We ran r2SCAN+rVV10 on Mg2In2SeS4 (P-3m1, No. 164) and found that its magnetic moment is 0.00 μB per atom.